{"compound": "AsIn2S6SbSe2", "space_group": "P1, triclinic", "method": "DFT-PBEsol", "remark": "doubtful: two programs disagree under PBEsol", "effective mass of electrons [mₑ]": 0.86}
{"compound": "CdCl2", "space_group": "R-3m, rhombohedral", "system": "sheet, 3 layers", "method": "r2SCAN+D3(BJ)", "effective mass of electrons [mₑ]": 0.40}
{"compound": "ordered Sn0.5Ge0.5SSe", "space_group": "P21/m, monoclinic", "system": "sheet, 2 layers", "method": "EV93", "remark": "doubtful", "effective mass of electrons [mₑ]": 0.35}
{"compound": "Cd2K2SSe2", "space_group": "C2/m, monoclinic", "method": "OFR2", "effective mass of electrons [mₑ]": 0.22}
{"compound": "ordered In0.5Al0.5P0.25As0.75", "space_group": "Cmm2, orthorhombic", "method": "TASK", "remark": "doubtful", "effective mass of electrons [mₑ]": 0.18}
{"compound": "AgBr3Mn", "space_group": "C2/m, monoclinic", "method": "DFT-PBEsol", "effective mass of electrons [mₑ]": 1.37}
{"compound": "Li3O4Sb", "space_group": "P2/c, monoclinic", "method": "LAK", "effective mass of electrons [mₑ]": 0.60}
{"compound": "Ba4BiOP", "space_group": "I4mm, tetragonal", "method": "DFT-PBEsol", "effective mass of electrons [mₑ]": 0.18}
{"compound": "In6O8TaV", "space_group": "Pmm2, orthorhombic", "method": "SCAN", "effective mass of electrons [mₑ]": 0.86}
{"compound": "At2Cd", "space_group": "R-3m, rhombohedral", "system": "sheet, 2 layers", "method": "LAK", "effective mass of electrons [mₑ]": 0.16}
{"compound": "Nb2S6Se4Sn3", "space_group": "Cm, monoclinic", "system": "sheet, 1 layer", "method": "rVV10", "remark": "doubtful: the gap is so narrow that the bands may be inverted", "effective mass of electrons [mₑ]": 0.32}
{"compound": "BeTe2Zn", "space_group": "Pmc21, orthorhombic", "method": "WC", "effective mass of electrons [mₑ]": 0.32}
{"compound": "In2O6SnSr", "space_group": "R-3, rhombohedral", "method": "r2SCAN+rVV10", "effective mass of electrons [mₑ]": 0.33}
{"compound": "CuLaO3", "space_group": "Pbcm, orthorhombic", "method": "DFT-PBEsol", "effective mass of electrons [mₑ]": 2.51}
{"compound": "CaSn3GeO9", "space_group": "C2", "method": "DFT (r2SCAN)", "effective mass of electrons [mₑ]": 0.33}
{"compound": "ordered Cd0.8Zn0.2S", "space_group": "I-4, tetragonal", "method": "DFT (r2SCAN)", "effective mass of electrons [mₑ]": 0.16}
{"compound": "BeAg2SiSe4", "space_group": "I-4", "method": "hybrid DFT (HSE06)", "effective mass of electrons [mₑ]": 0.17}
{"compound": "BeS2Zn", "space_group": "Cm, monoclinic", "method": "HISS", "effective mass of electrons [mₑ]": 0.39}
{"compound": "ordered Hf0.75Ti0.25S1.25Se0.75", "space_group": "Cm, monoclinic", "system": "sheet, 1 layer", "method": "mBEEF", "effective mass of electrons [mₑ]": 0.64}
{"compound": "AlGaO5Si", "space_group": "Cmc21, orthorhombic", "method": "DFT-PBEsol", "effective mass of electrons [mₑ]": 0.40}
{"compound": "Pb3S2Se", "space_group": "C2/c, monoclinic", "method": "DFT (r2SCAN)", "remark": "doubtful", "effective mass of electrons [mₑ]": 0.17}
{"compound": "Mg5S4Se", "space_group": "I4/mmm", "method": "DFT-PBEsol", "remark": "doubtful", "effective mass of electrons [mₑ]": 0.33}
{"compound": "F8Sn2Zr", "space_group": "C2/m, monoclinic", "method": "HISS", "remark": "doubtful", "effective mass of electrons [mₑ]": 1.11}
{"compound": "ScIn2CrO6", "space_group": "R3", "method": "DFT-PBEsol", "effective mass of electrons [mₑ]": 0.38}
{"compound": "AlRbS2", "space_group": "Ama2, orthorhombic", "method": "HSE12+SOC", "effective mass of electrons [mₑ]": 0.37}
{"compound": "H6LiRb2Rh", "space_group": "P-3m1, trigonal", "method": "DFT-PBEsol", "effective mass of electrons [mₑ]": 1.03}
{"compound": "Br2NbSe2", "space_group": "C2/m, monoclinic", "system": "sheet, 2 layers", "method": "MS1", "effective mass of electrons [mₑ]": 2.40}
{"compound": "ordered Mg0.2Cd0.2Hg0.6S", "space_group": "R3m, rhombohedral", "method": "DFT (r2SCAN)", "effective mass of electrons [mₑ]": 0.08}
{"compound": "ordered Sn0.5Ge0.5S0.5Te0.5", "space_group": "Pm, monoclinic", "method": "hybrid DFT (HSE06)", "effective mass of electrons [mₑ]": 0.30}
{"compound": "AuRbS2", "space_group": "P4/mbm, tetragonal", "method": "DFT (r2SCAN)", "effective mass of electrons [mₑ]": 0.66}
{"compound": "ordered CsBa0.5Sr0.5TeF", "space_group": "P4mm, tetragonal", "method": "hybrid DFT (HSE06)", "effective mass of electrons [mₑ]": 0.79}
{"compound": "GaLiS2", "space_group": "I-42d, tetragonal", "method": "DFT (r2SCAN)", "effective mass of electrons [mₑ]": 0.37}